Q: What does PBEsol give for a (100)-oriented film of SrRhZn (about 9 Å thick (on the ordered crystal's own axes), with Ru for the outermost Rh)?
A: The WF is 2.12 eV.

Q: What does HSE06 give for a (100)-oriented film of MgScHf (about 8 Å thick, with Zn for the outermost Mg)?
A: The WF is 3.47 eV.

Task: estimate the r2SCAN result for the (10-10) surface of Ti6ZnTe2 (space group P-62m) (12.2 Å film).
Answer: WF 3.63 eV

Q: What does HSE06 give for the TiNb (110) surface (space group I4/mmm, tetragonal) (4.9 Å film)?
A: The WF is 3.44 eV.

Q: What does r2SCAN+SOC give for the Sc3Zr2N4 (10-11) surface (space group R-3m, rhombohedral) (8.3 Å film)?
A: The WF is 3.66 eV.

Task: estimate the PBEsol result for a (10-10) film of Sr2Cu3Al6 (about 13 Å thick (on the ordered crystal's own axes)).
Answer: WF 3.06 eV

Q: What does PBEsol give for a (100)-oriented film of HfAu4Ga (about 7 Å thick ({110} on the underlying tetragonal axes), with Ni for the outermost Au)?
A: The WF is 4.31 eV.

Q: What does r2SCAN+D3(BJ) give for an atomically thin sheet of SbSe (space group C2/m, monoclinic) (2 layers)?
A: The WF is 4.76 eV.

Q: What does r2SCAN+rVV10 give for the Pt2Al3 (11-20) surface (space group P-3m1, trigonal) (8.4 Å film)?
A: The WF is 4.93 eV.

Task: estimate the PBEsol result for the ScHfCo2 (110) surface (space group P4/mmm, tetragonal) (4.4 Å film).
Answer: WF 3.74 eV

Task: estimate the r2SCAN result for a (100)-oriented film of ZrCoPt2 (about 8 Å thick ({110} on the underlying tetragonal axes), with Ir for the outermost Co) (remark: doubtful).
Answer: WF 4.37 eV

Task: estimate the r2SCAN+rVV10 result for the NiAlGe (110) surface (space group F-43m, cubic) (7.9 Å film).
Answer: WF 4.90 eV

Q: What does HSE06 give for a (11-20)-oriented film of Mn2FeCo (about 7 Å thick, with Ni for the outermost Mn) (remark: doubtful)?
A: The WF is 3.92 eV.

Q: What does PBEsol give for the BaPtTe (11-20) surface (space group P63/mmc, hexagonal) (9.2 Å film)?
A: The WF is 3.04 eV.

Task: estimate the LDA result for the Sc4AgZn (110) surface (space group P4/mmm, tetragonal) (6.9 Å film).
Answer: WF 3.37 eV

Q: What does GAM give for the (101) surface of Hf5Ru4Ni (space group P4/mmm) (12.5 Å film)?
A: The WF is 3.52 eV.

Task: estimate the PBEsol result for the MgTi2C (11-20) surface (space group R3m, rhombohedral) (9.2 Å film).
Answer: WF 3.33 eV

Task: estimate the optPBE-vdW result for the VW8Mo4 (10-11) surface (space group R-3m, rhombohedral) (11.4 Å film).
Answer: WF 4.28 eV

Q: What does HSE06 give for the Zr2Pd3NiAl2 (11-20) surface (space group P3m1, trigonal) (8.4 Å film)?
A: The WF is 4.27 eV.

Q: What does r2SCAN give for the (101) surface of NbMo4Cr (space group P4/mmm) (11.8 Å film)?
A: The WF is 3.79 eV.

Task: estimate the HSEsol result for the (100) surface of Y2Sc2CSb2 (space group I4/mmm) (11.1 Å film).
Answer: WF 3.29 eV

Q: What does PBEsol give for the La4YAu5 (110) surface (space group P4/mmm, tetragonal) (7.8 Å film)?
A: The WF is 3.01 eV.

Task: estimate the r2SCAN+D3(BJ)+SOC result for the ordered Hf1.5Zr0.5Rh (110) surface (space group P4/mmm, tetragonal) (6.9 Å film).
Answer: WF 3.94 eV

Task: estimate the HSE06 result for a (110)-oriented film of Ir2CoZn (about 8 Å thick, with Ru for the outermost Co) (remark: doubtful).
Answer: WF 5.00 eV

Task: estimate the AM05 result for the Fe2Co2Ni (11-20) surface (space group R3m, rhombohedral) (7.4 Å film).
Answer: WF 3.70 eV

Task: estimate the LDA result for a (10-11)-oriented film of Y2C (diyttrium carbide) (about 9 Å thick, with Sc for the outermost Y).
Answer: WF 2.99 eV

Task: estimate the MS0 result for the YRuSn2 (001) surface (space group Cmcm, orthorhombic) (3.7 Å film).
Answer: WF 4.14 eV

Q: What does HSE06 give for a (100)-oriented film of Ag5Al3 (about 9 Å thick ({103} on the underlying tetragonal axes), with Au for the outermost Ag)?
A: The WF is 4.52 eV.

Q: What does r2SCAN+SOC give for the BaPtZn (11-20) surface (space group P-6m2, hexagonal) (13.2 Å film)?
A: The WF is 2.79 eV.

Task: estimate the PBEsol result for the La2IrPd (110) surface (space group Fm-3m, cubic) (10.1 Å film).
Answer: WF 2.71 eV

Q: What does PBEsol give for a (11-20)-oriented film of SrSn2Ge2 (about 10 Å thick (on the ordered crystal's own axes), with Al for the outermost Sn)?
A: The WF is 3.42 eV.

Q: What does BEEF-vdW give for the Zr2S3 (010) surface (space group C2/m, monoclinic) (5.4 Å film)?
A: The WF is 4.70 eV.